Computed values

Within LAK, a neutral nitrogen vacancy defect (site 2 of 2) in Hf<sub>5</sub>CN<sub>4</sub> in Immm (30-atom cell, chemical potentials of the pure elements) (remark: doubtful: it includes the strain energy of another functional's geometry) is found to have a defect formation enthalpy ΔH<sub>f</sub> of 3.58 eV.